r²SCAN+rVV10, without spin-orbit coupling, at 300 K run on trigonal ScSnSe3 (space group P-31m) finished: electron density-of-states effective mass = 1.22 m_e, hole density-of-states effective mass = 3.30 m_e
r²SCAN+U run on double perovskite Sr2CoTeO6 finished: electron density-of-states effective mass = 0.43 m_e, hole density-of-states effective mass = 2.65 m_e, minimum CB to CB+1 separation ΔE_min around the CBM = 0.71 eV, electron effective mass in the lightest direction = 0.40 m_e, electron effective mass in the heaviest direction = 0.46 m_e, abs(Ec↑ − Ec↓) = 0.00 eV
r²SCAN, without spin-orbit coupling, at 300 K run on monoclinic GeSiAs2 (space group P2/m) finished: electron density-of-states effective mass = 0.76 m_e, hole density-of-states effective mass = 0.51 m_e
r2SCAN meta-GGA run on tetragonal Sr2TeF2 (space group I4/mmm) finished: electron density-of-states effective mass = 1.65 m_e, hole density-of-states effective mass = 5.23 m_e, minimum CB to CB+1 separation ΔE_min around the CBM = 0.58 eV, electron effective mass in the lightest direction = 0.87 m_e, electron effective mass in the heaviest direction = 3.25 m_e, abs(Ec↑ − Ec↓) = 0.00 eV
r2SCAN meta-GGA run on cubic Li2S finished: electron density-of-states effective mass = 0.86 m_e, hole density-of-states effective mass = 3.82 m_e, minimum CB to CB+1 separation ΔE_min around the CBM = 3.72 eV, electron effective mass in the lightest direction = 0.40 m_e, electron effective mass in the heaviest direction = 0.40 m_e, abs(Ec↑ − Ec↓) = 0.00 eV
a calculation of effective masses (r²SCAN on HSE06's structure, without spin-orbit coupling) run on Li2GaGeO3N (space group Pmn21) finished: electron density-of-states effective mass = 0.35 m_e, hole density-of-states effective mass = 4.28 m_e, average hole effective mass = 2.69 m_e, minimum CB to CB+1 separation ΔE_min around the CBM = 2.24 eV, electron effective mass in the lightest direction = 0.31 m_e, electron effective mass in the heaviest direction = 0.42 m_e
a calculation of effective masses (r²SCAN on HSE06's structure, without spin-orbit coupling) run on tetragonal Ta9VO25 (space group I-4) finished: electron density-of-states effective mass = 3.83 m_e, hole density-of-states effective mass = 5.50 m_e, average hole effective mass = 5.63 m_e, minimum CB to CB+1 separation ΔE_min around the CBM = 0.17 eV, electron effective mass in the lightest direction = 0.86 m_e, electron effective mass in the heaviest direction = 17.98 m_e
r²SCAN, without spin-orbit coupling, at 300 K run on monoclinic ScSnS3 (space group C2/m) finished: electron density-of-states effective mass = 1.12 m_e, hole density-of-states effective mass = 1.14 m_e
r²SCAN, without spin-orbit coupling, at 300 K run on K6NaMg7H8F13 (space group Pmm2) finished: electron density-of-states effective mass = 0.87 m_e, hole density-of-states effective mass = 1.20 m_e
r2SCAN meta-GGA run on monoclinic Ca2InGa2GeSi2O12F (space group P21/m) finished: electron density-of-states effective mass = 0.43 m_e, hole density-of-states effective mass = 3.78 m_e, minimum CB to CB+1 separation ΔE_min around the CBM = 1.48 eV, electron effective mass in the lightest direction = 0.40 m_e, electron effective mass in the heaviest direction = 0.49 m_e, abs(Ec↑ − Ec↓) = 0.00 eV
r²SCAN+rVV10, without spin-orbit coupling, at 300 K run on rhombohedral ScInS2 (space group R-3m) finished: electron density-of-states effective mass = 1.90 m_e, hole density-of-states effective mass = 0.39 m_e
a calculation of effective masses (r²SCAN on HSE06's structure, without spin-orbit coupling) run on MgBr2 (space group P42/mnm) finished: electron density-of-states effective mass = 0.31 m_e, hole density-of-states effective mass = 1.38 m_e, average hole effective mass = 1.39 m_e, minimum CB to CB+1 separation ΔE_min around the CBM = 1.72 eV, electron effective mass in the lightest direction = 0.30 m_e, electron effective mass in the heaviest direction = 0.33 m_e
a calculation of effective masses (r²SCAN on HSE06+D3's structure, without spin-orbit coupling) run on orthorhombic AlHTe (space group Pbca) finished: electron density-of-states effective mass = 0.74 m_e, hole density-of-states effective mass = 2.23 m_e, average hole effective mass = 1.01 m_e, minimum CB to CB+1 separation ΔE_min around the CBM = 0.00 eV, electron effective mass in the lightest direction = 0.21 m_e, electron effective mass in the heaviest direction = 1.06 m_e
a calculation of effective masses (r²SCAN on HSE06+D3's structure, without spin-orbit coupling) run on orthorhombic GaTeCl (space group Pbca) finished: electron density-of-states effective mass = 1.56 m_e, hole density-of-states effective mass = 3.79 m_e, average hole effective mass = 1.34 m_e, minimum CB to CB+1 separation ΔE_min around the CBM = 0.07 eV, electron effective mass in the lightest direction = 0.57 m_e, electron effective mass in the heaviest direction = 0.84 m_e
r²SCAN+rVV10, without spin-orbit coupling, at 300 K run on ZnAlAsSe (space group R3m) finished: electron density-of-states effective mass = 0.15 m_e, hole density-of-states effective mass = 1.30 m_e
r²SCAN+rVV10, without spin-orbit coupling, at 300 K run on rhombohedral CdGe2I6 (space group R-3) finished: electron density-of-states effective mass = 2.45 m_e, hole density-of-states effective mass = 6.37 m_e